Computed values

Mo2S3Se (space group C2/m, monoclinic), +1.6% isotropic strain within the (100) plane
functional: PBE+D3(BJ)
remark: doubtful
electron band mass: 0.66 m_0

SnSi5C6 (space group Cm)
functional: GFN1-xTB (tight binding)
electron band mass: 0.44 m_0

Na3TlF6 (space group Fm-3m, cubic)
functional: SCAN
electron band mass: 0.64 m_0

yttrium orthoaluminate (space group Imma, orthorhombic), -2% isotropic strain within the (001) plane
functional: DFT (LDA)
electron band mass: 0.77 m_0

SnPS3, nanosheet
functional: DFT-PBE
electron band mass: 0.65 m_0

half-Heusler TiCoAs (space group F-43m)
functional: r²SCAN+rVV10
electron band mass: 2.58 m_0

Cu2AlGaO4 (space group Imm2, orthorhombic), +0.5% isotropic strain within the (001) plane
functional: r²SCAN+D4
electron band mass: 0.56 m_0

calomel (mercurous chloride), -1% isotropic strain within the (100) plane
functional: r²SCAN+D3(BJ)
electron band mass: 0.54 m_0